1. ZrNbV2Ge2 [P4mm, No. 99]: r2SCAN calculated band gap 0.0 eV
2. CsRbCaCl4 [I4mm], +2.4% biaxial strain in the (001) plane: r2SCANh+SOC calculated band gap 6.2 eV
3. ScZrW4 [F-43m], -2.25% biaxial strain in the (111) plane, other dimensions held: r2SCAN+SOC calculated band gap 0.0 eV
4. BaAgGe3 [I4mm]: HSE12 calculated band gap 0.0 eV